gaseous Ir(NH2) (name: amidoiridium) was studied in B2GP-PLYP-D3(BJ)//ωB97X-D3(BJ) (remark: not checked against measurements; not a one-electron transition, so may not be a spectrum's first strong band), where its vertical ionization energy equals 8.06 eV. Within ωB97M-V//ωB97X-D3(BJ), gaseous HfF2(NH3) (name: amminedifluorohafnium) (remark: not checked against measurements; the spin-orbit correction may lower a closed shell slightly too much) is found to have a vertical ionization energy of 6.40 eV, an adiabatic ionization energy of 6.03 eV, a vertical electron affinity of 0.09 eV and an adiabatic electron affinity (the anion is in loosely held pieces) of 0.17 eV. gaseous SbH2(iPr) (name: dihydrido(isopropyl)antimony) was studied in B2GP-PLYP-D3(BJ)//ωB97X-D3(BJ) (remark: not checked against measurements), where its vertical ionization energy equals 8.78 eV and its adiabatic ionization energy equals 8.30 eV. gaseous SiMe(NH2)2 (name: diamido(methyl)silicon) was studied in r2SCAN-D4//ωB97X-D3(BJ) (remark: not checked against measurements), where its vertical ionization energy equals 6.81 eV, its adiabatic ionization energy equals 5.51 eV, its vertical electron affinity equals -0.01 eV, its adiabatic electron affinity equals 0.56 eV and its anion vertical detachment energy equals 1.44 eV. gaseous Si(NH2)(NMe2)3 (name: aminotris(dimethylamino)silane) was studied in B2GP-PLYP-D3(BJ)//ωB97X-D3(BJ) (remark: not checked against measurements), where its vertical ionization energy equals 7.93 eV and its adiabatic ionization energy equals 7.08 eV. gaseous BeI (name: beryllium monoiodide) was studied in r2SCAN-D4//ωB97X-D3(BJ) (remark: not checked against measurements), where its vertical ionization energy equals 8.42 eV, its adiabatic ionization energy equals 8.36 eV, its vertical electron affinity equals 0.93 eV, its adiabatic electron affinity equals 1.18 eV and its anion vertical detachment energy equals 1.44 eV. gaseous TiF2(NMe2) (name: (dimethylamido)difluorotitanium) was studied in PBE0-D3(BJ)//ωB97X-D3(BJ) (remark: not checked against measurements), where its vertical ionization energy equals 7.70 eV, its adiabatic ionization energy equals 7.48 eV and its vertical electron affinity equals 0.20 eV. gaseous PHBr2 (name: dibromophosphine) was studied in ωB97M-V//ωB97X-D3(BJ), where its vertical ionization energy equals 9.85 eV.